Calculated properties

K3NaMg2Cl8 (space group P-3m1); r2SCAN+rVV10; effective mass of electrons in the (001) plane: 0.46 mₑ; effective mass of electrons along the crystallographic c axis: 0.43 mₑ
La2Rh2In3 (space group C2/m); r²SCAN; elastic stiffness constant C11: 128 GPa; elastic stiffness constant C12: 65.0 GPa; elastic stiffness constant C13: 63.5 GPa; elastic stiffness constant C22: 111 GPa; elastic stiffness constant C23: 69.6 GPa; elastic stiffness constant C33: 107 GPa
CaPtIn (space group Pnma); r²SCAN (remark: metallic, and in good metals electrons carry most of the heat); bulk modulus divided by modulus of rigidity: 2.87; P-wave velocity V_P: 3.72 km s⁻¹; transverse speed of sound: 1.81 km s⁻¹; Debye sound velocity v_D: 2.04 km s⁻¹; Debye temperature: 215 K; amorphous limit of the lattice thermal conductivity: 0.51 W/m·K
K3LaPu2Se6 (space group C2/m); r2SCAN+rVV10; calculated minimum vertical gap between the valence and conduction bands: 0.89 eV
Sr3ScRu2O9 (space group P-3m1); r²SCAN; avg. Bader charge (Sr): 1.64 e; avg. Bader charge (Sc): 2.06 e; avg. Bader charge (Ru): 2.00 e; avg. Bader charge (O): -1.22 e
cubic perovskite RbVF3; r2SCAN+U; energy above the convex hull: 0.0 meV atom⁻¹; ρ: 4.37 g/cm3
Ti2Ru3Sb2 (space group R3m); r²SCAN; hole eff. mass (ab plane): 0.80 mₑ; hole eff. mass (c direction): 0.39 mₑ
TaNb2C2 (space group R-3m); r²SCAN; L* (CIELAB colour): 78; redness (a*): -1; color parameter b*: 4; CIE 1976 a,b chroma: 4
Cs3RbCr2O8 (space group P-3m1); r²SCAN; n(Cs 5p) per atom summed over filled states: 5.9; occupied Cs 5p band center relative to the valence band maximum: -6.10 eV; n(Rb 4p) per atom summed over filled states: 6.0; occupied Rb 4p band center relative to the valence band maximum: -8.51 eV; n(Cr 3d) per atom summed over filled states: 3.9; occupied Cr 3d band center relative to the valence band maximum: -3.11 eV
CaLa3As4 (space group Pm-3m); r2SCAN+rVV10; wavelength of the reflectance dip: 620 nm; reflectivity at the dip: 25 %
Sc6GeTe2Se3 (space group C2/m); r²SCAN; electronic density of states at the Fermi level N(E_F): 0.49 per eV per atom
MnPtZn (space group P-62m); r²SCAN; average Bader volume of Mn: 11.4 Å^3; average Bader volume of Pt: 20.5 Å^3; average Bader volume of Zn: 12.4 Å^3
Zr3FeRu2 (space group P4/mmm); r²SCAN; V_zz(Fe): 0.52 ×10²¹ V/m²; Fe quadrupolar asymmetry parameter η_Q: 0.00; V_zz(Ru): 0.49 ×10²¹ V/m²; Ru quadrupolar asymmetry parameter η_Q: 0.00; Ru quadrupolar coupling constant C_Q (absolute value): 5.42 MHz; highest pure quadrupole resonance frequency of ruthenium: 1.63 MHz
Ba2Ni5Ge4 (space group C2/m); r²SCAN; V_zz(Ba): -7.29 ×10²¹ V/m²; Ba quadrupolar asymmetry parameter η_Q: 0.40; Ba quadrupolar coupling constant C_Q (absolute value): 41.6 MHz; highest pure quadrupole resonance frequency of barium: 21.4 MHz
ScZrCo2 (space group P4/mmm); r²SCAN; unscreened intraband plasma energy: 4.98 eV; lowest unscreened intraband plasma energy over electric-field directions: 4.92 eV; lowest volume plasmon energy E_p: 14.35 eV; absorptance averaged over the solar spectrum in the opaque limit: 50 %; light transmittance τ_v of a 10 nm layer: 23 %; bandwidth of hyperbolic dispersion: 0.00 eV
Nb2Ni3Ge (space group P6_3/mmc); r²SCAN; logarithmic derivative of the magnetic moment with respect to volume: 0.95; B: 213 GPa